First-principles data

With r2SCAN meta-GGA, we obtain for a Ge–vacancy defect pair (GeLa–VO) in A-La2O3 (charge state +3, on the O site with 6 La neighbors at 2.73 Å and the O site with 4 La neighbors at 2.37–2.45 Å) (remark: such values missed their lab check, which had only other elements) an initial-state La 3d binding-energy shift from the perfect crystal (one atom 2.0 Å from the defect's centre) of 0.28 eV, an initial-state La 3d binding-energy shift from the perfect crystal (one atom 2.4 Å from the defect's centre) of 0.40 eV, an initial-state La 3d binding-energy shift from the perfect crystal (one atom 2.9 Å from the defect's centre) of 0.20 eV, an initial-state La 3d binding-energy shift from the perfect crystal (one atom 3.5 Å from the defect's centre) of 0.34 eV, an initial-state La 3d binding-energy shift from the perfect crystal (one atom 3.7 Å from the defect's centre) of 0.58 eV and an initial-state La 3d binding-energy shift from the perfect crystal (one atom 3.9 Å from the defect's centre) of 0.56 eV. With r2SCAN meta-GGA, we obtain for a Mg–vacancy defect pair (MgAl–VO) in rhombohedral AlLaO3 [No. 167] (in the q = +1 charge state) (remark: such values missed their lab check, which had only other elements) an initial-state La 3d binding-energy shift from the perfect crystal (one atom 2.9 Å from the defect's centre, the lower in value of 2 sorts there) of -0.01 eV, an initial-state La 3d binding-energy shift from the perfect crystal (one atom 2.9 Å from the defect's centre, the higher in value of 2 sorts there) of 0.12 eV, an initial-state La 3d binding-energy shift from the perfect crystal (one atom 3.0 Å from the defect's centre, the lower in value of 2 sorts there) of -0.12 eV, an initial-state La 3d binding-energy shift from the perfect crystal (one atom 3.0 Å from the defect's centre, the higher in value of 2 sorts there) of -0.05 eV, an initial-state Al 2p binding-energy shift from the perfect crystal (one atom 3.1 Å from the defect's centre) of 0.27 eV and an initial-state La 3d binding-energy shift from the perfect crystal (one atom 3.8 Å from the defect's centre) of 0.26 eV.